DFT results

| crystal | case | method | remark | result |
|---|---|---|---|---|
| the reaction PH2* → PH* + H* on Rh(111) | - | rev-vdW-DF2 | not checked against measurements | ΔE_rxn (species adsorbed separately) -0.70 eV |
| reaction Mo(C2H5)Cp2Cl* → MoCp2Cl* + C2H5* on Mo(110) | - | r²SCAN+rVV10//rev-vdW-DF2 | this method puts whole depositions too far uphill | ΔE_rxn (species adsorbed separately) -0.67 eV |
| clean NiAl(110) | reaction Hf(NMe2)4 → C8H23HfN4* + H* (by C-H scission; Hf(NMe2)4 = tetrakis(dimethylamido)hafnium), surface cell area 0.92 nm² | optB88-vdW//r²SCAN+rVV10 | not checked against measurements | reaction energy before product desorption, relative to the separated reactants, with the surface annealed -1.87 eV |
| methylated a-SiO2 slab modeling SiOCH, bearing 2.8 Si-CH3 groups and 1.4 OH groups per nm² | reaction CF3C2H4SH → C3H4F3S* + H* (by S-H scission, opening one of the surface's Si-O bonds), surface cell area 1.45 nm² | HSE06-D3(BJ)//r²SCAN+rVV10 | not checked against measurements; one patch of a glass that a learned potential made; the slab may have a lower form | ΔE, separated reactants → adsorbed products 0.19 eV |